Computed values

formula, space group, system, theory, theoretical smallest valence-to-conduction band gap at the same k-point [eV]
ZrTi2Pt3Si3, P3m1, "(0001) biaxial strain, ε_∥ = +2%, ε_⊥ = 0", r²SCAN, 1.619